When the reaction C2H5O* + H2O → EtOH + OH* at a full inhibitor layer of ethanol (bound by EtOH + OH* → C2H5O* + H2O; 3.4 per nm²) on amorphous SiO2 with 4.1 OH per nm² (1.45 nm² cell) is calculated with HSE06-D3(BJ)//r²SCAN+rVV10 (remark: r2SCAN+rVV10 missed its lab check on layers' densities and losses; one patch of a glass that a learned potential made; the slab has a lower form), the E(adsorbed products) − E(separated reactants) is -0.42 eV, the reaction energy including product desorption, relative to the separated reactants is 0.16 eV and the gaseous product desorption energy is 0.58 eV.
When the removal of one surface atom as H2O(g) on OH-bearing a-InGaZnO$_4$ + 0.9 HCl(ads)/nm² in a rearranged geometry (simulation cell with a 1.16 nm² cross-section parallel to the surface) is calculated with r²SCAN+rVV10 (remark: not checked against measurements; a rebuilt layer, which a real surface needn't reach; an upper bound; one patch of a glass that a learned potential made), the removal energy at the easiest site found, with any ligands taken from the surface is 1.15 eV.
When perovskite SrTiO$_3$ with 1 Sc substituting for Ti and 1 H interstitial per 8 formula units (most stable configuration found, fully relaxed, P1 symmetry, pseudocubic a ≤ b ≤ c) is calculated with r²SCAN+rVV10 (remark: this method missed its lab check; the cell is polar, so this may be a frozen ferroelectric's response; omits the quantum motion that keeps real SrTiO3 non-polar), the a-axis soft-mode frequency is 113 cm-1, the polar soft-mode frequency ω$_{SM}$ along b is 36 cm-1, the frequency of the soft mode polarized along c is 149 cm-1, the fraction of the a-axis ionic permittivity due to the soft mode is 0.16, the fractional soft-mode contribution to ε$_{ion}$ along b is 0.40 and the fraction of the c-axis ionic permittivity due to the soft mode is 0.11.
We ran DFT-r2SCAN on Ru on the Sc site in cubic Al$_3$Sc [Pm-3m] (chemical-potential range limited by precipitation of the pure elements or by vacancies forming spontaneously, without other compounds as competing phases) (remark: not checked against measurements) and found that its heat of solution of bulk ruthenium at the Al-rich limit is -0.41 eV and its heat of solution of bulk ruthenium at the Sc-rich limit is 1.55 eV.